When Co substituting for Ru at the Σ9 (221)[1-10] symmetric tilt grain boundary in CsCl-type RuAl (3.75 solute atoms per nm²) is calculated with LDA + Landauer transport (remark: the same calculation in r2SCAN missed its lab check on pure metals' clean boundaries; the functionals differ widely on the added resistance; what a magnetic solute adds depends strongly on the functional; the functionals differ on the solute's moment; may not be converged), the specific resistance of the spin-up channel is 2.13 fΩ m² and the specific resistance of the spin-down channel is 1.68 fΩ m².